First-principles data

gas-phase dissociative electron attachment e⁻ + WCl5(NEtMe) → WCl4(NEtMe) + Cl⁻ | ωB97M-V//ωB97X-D3(BJ) (remark: not checked against measurements; far from the other functionals) | thermodynamic threshold energy at 0 K: -1.62 eV
gas-phase dissociative ionization e⁻ + nBuOH → nPr + CH2OH⁺ + 2 e⁻, parent molecule: 1-butanol | ωB97M-V//ωB97X-D3(BJ) | thermodynamic threshold energy at 0 K: 11.09 eV
the gas-phase dissociative ionization e⁻ + SnCl2(OH) → SnCl2 + OH⁺ + 2 e⁻ | B2GP-PLYP-D3(BJ)//ωB97X-D3(BJ) (remark: not checked against measurements) | thermodynamic threshold energy at 0 K: 14.69 eV
gas-phase electron-impact dissociative ionization In(AsH3) + e⁻ → In⁺ + AsH3 + 2e⁻ | CCSD(T)//ωB97X-D3(BJ) (remark: not checked against measurements) | thermodynamic threshold energy at 0 K: 5.73 eV
Cl⁻ production by DEA to gas-phase BCl2(NSi2H6) with BCl(NSi2H6) as the neutral fragment | PBE0-D3(BJ)//ωB97X-D3(BJ) (remark: not checked against measurements) | thermodynamic threshold energy at 0 K: 1.53 eV
dissociative ionization of gaseous LiCl by electron impact to give Li + Cl⁺ + 2 e⁻ | ωB97M-V//ωB97X-D3(BJ) (remark: not checked against measurements) | thermodynamic threshold energy at 0 K: 17.82 eV
the gas-phase dissociative ionization e⁻ + AgCl(PH3) → Ag(PH3)⁺ + Cl + 2 e⁻ | ωB97M-V//ωB97X-D3(BJ) (remark: not checked against measurements) | thermodynamic threshold energy at 0 K: 10.05 eV
gas-phase electron-impact dissociative ionization e + GaClBr → GaCl⁺ + Br + 2e | B2GP-PLYP-D3(BJ)//ωB97X-D3(BJ) (remark: not checked against measurements) | thermodynamic threshold energy at 0 K: 11.35 eV
the gas-phase dissociative electron attachment e⁻ + BH3(PMe3) → BH2(PMe3) + H⁻ | PBE0-D3(BJ)//ωB97X-D3(BJ) (remark: not checked against measurements) | thermodynamic threshold energy at 0 K: 3.21 eV
the gas-phase ion-pair formation e⁻ + SbH2(tBu) → SbH(tBu)⁺ (rearranged) + H⁻ + e⁻ | r²SCAN-D4//ωB97X-D3(BJ) (remark: not checked against measurements) | thermodynamic threshold energy at 0 K: 9.62 eV
F⁻ formation from gaseous RuF2 by electron-induced ion-pair dissociation, leaving RuF⁺ | PBE0-D3(BJ)//ωB97X-D3(BJ) (remark: not checked against measurements) | thermodynamic threshold energy at 0 K: 10.14 eV
gas-phase dissociative ionization e⁻ + MoMeCl3 → MoCl3 + CH3⁺ + 2 e⁻ | PBE0-D3(BJ)//ωB97X-D3(BJ) (remark: not checked against measurements) | thermodynamic threshold energy at 0 K: 12.25 eV
the gas-phase dissociative electron attachment e⁻ + CuClBr → CuCl + Br⁻ | r²SCAN-D4//ωB97X-D3(BJ) (remark: not checked against measurements; the double hybrid and the other functionals disagree) | thermodynamic threshold energy at 0 K: -0.54 eV
gas-phase electron-impact dissociative ionization e + GeFCl2 → GeCl2⁺ + F + 2e | CCSD(T)//ωB97X-D3(BJ) (remark: not checked against measurements) | thermodynamic threshold energy at 0 K: 13.33 eV
gas-phase dissociative electron attachment e⁻ + Ti(NH2)2(NMe2)2 → Ti(NH2)(NMe2)2⁻ + NH2 | PBE0-D3(BJ)//ωB97X-D3(BJ) (remark: not checked against measurements; a ground state's spin is unsure) | thermodynamic threshold energy at 0 K: 3.63 eV
gas-phase dissociative ionization e⁻ + InH2(NMe2) → InH(NMe2)⁺ + H + 2 e⁻ | CCSD(T)//ωB97X-D3(BJ) (remark: not checked against measurements) | thermodynamic threshold energy at 0 K: 9.55 eV
dissociative electron attachment to gas-phase FeOBr2 yielding FeOBr⁻ + Br | B2GP-PLYP-D3(BJ)//ωB97X-D3(BJ) (remark: not checked against measurements; spin-contaminated) | thermodynamic threshold energy at 0 K: -1.71 eV
H⁻ production by DEA to gas-phase HSCH2CH2SH with HSCHCH2SH as the neutral fragment, parent molecule: 1,2-ethanedithiol | ωB97M-V//ωB97X-D3(BJ) (remark: not checked against measurements) | thermodynamic threshold energy at 0 K: 3.17 eV
gas-phase dissociative ionization e⁻ + PCl2(NEtMe) → PCl(NEtMe)⁺ + Cl + 2 e⁻ | PBE0-D3(BJ)//ωB97X-D3(BJ) (remark: not checked against measurements) | thermodynamic threshold energy at 0 K: 10.08 eV
gas-phase reaction e + SnFBr2 → SnFBr + Br⁺ + 2e | r²SCAN-D4//ωB97X-D3(BJ) (remark: not checked against measurements) | thermodynamic threshold energy at 0 K: 13.32 eV
the gas-phase ion-pair formation e⁻ + TiF4(SMe2) → TiF4⁻ + Me2S⁺ + e⁻ | PBE0-D3(BJ)//ωB97X-D3(BJ) (remark: not checked against measurements) | thermodynamic threshold energy at 0 K: 7.41 eV
gas-phase ion-pair formation e⁻ + AlMe2(iPr) → AlMe2⁺ + iPr⁻ + e⁻ | B2GP-PLYP-D3(BJ)//ωB97X-D3(BJ) (remark: not checked against measurements) | thermodynamic threshold energy at 0 K: 9.45 eV
the gas-phase ion-pair formation e⁻ + AuCl(PF3) → AuCl⁻ + PF3⁺ + e⁻ | PBE0-D3(BJ)//ωB97X-D3(BJ) (remark: not checked against measurements) | thermodynamic threshold energy at 0 K: 11.47 eV
gas-phase dissociative electron attachment e⁻ + GeCl2(NMe2) → GeCl(NMe2) + Cl⁻ | PBE0-D3(BJ)//ωB97X-D3(BJ) (remark: not checked against measurements) | thermodynamic threshold energy at 0 K: -1.42 eV
electron-impact ion-pair formation from gas-phase RuCl(CO) producing RuCl⁻ and CO⁺ | PBE0-D3(BJ)//ωB97X-D3(BJ) (remark: not checked against measurements; a ground state's spin is unsure) | thermodynamic threshold energy at 0 K: 14.67 eV
the gas-phase dissociative ionization e⁻ + CoH(CO) → Co(CO) + H⁺ + 2 e⁻ | CCSD(T)//ωB97X-D3(BJ) (remark: not checked against measurements) | thermodynamic threshold energy at 0 K: 16.56 eV
gas-phase ion-pair formation e⁻ + SnMe(NMe2)2 → SnMe(NMe2)⁺ + NMe2⁻ + e⁻ | ωB97M-V//ωB97X-D3(BJ) (remark: not checked against measurements) | thermodynamic threshold energy at 0 K: 8.04 eV
gas-phase dissociative electron attachment e⁻ + HfCp2F2 → HfCpF2 + Cp⁻ | PBE0-D3(BJ)//ωB97X-D3(BJ) (remark: not checked against measurements) | thermodynamic threshold energy at 0 K: 2.13 eV
the gas-phase dissociative electron attachment e⁻ + MoMeCl3 → MoCl3 + CH3⁻ | B2GP-PLYP-D3(BJ)//ωB97X-D3(BJ) (remark: not checked against measurements) | thermodynamic threshold energy at 0 K: 2.37 eV
the gas-phase dissociative electron attachment e⁻ + Ni(PF3) → Ni + PF3⁻ | r²SCAN-D4//ωB97X-D3(BJ) (remark: not checked against measurements; the double hybrid and the other functionals disagree; an electronic state is unsure) | thermodynamic threshold energy at 0 K: 1.81 eV
gas-phase dissociative electron attachment e⁻ + SiMe3(Me-amd) → SiMe2(Me-amd)⁻ (rearranged) + CH3, Me-amd: N,N'-dimethylacetamidinato | r²SCAN-D4//ωB97X-D3(BJ) (remark: not checked against measurements) | thermodynamic threshold energy at 0 K: 2.59 eV
the gas-phase dissociative ionization e⁻ + AlCl(OtBu) → AlCl + OtBu⁺ (rearranged) + 2 e⁻ | r²SCAN-D4//ωB97X-D3(BJ) (remark: not checked against measurements) | thermodynamic threshold energy at 0 K: 8.98 eV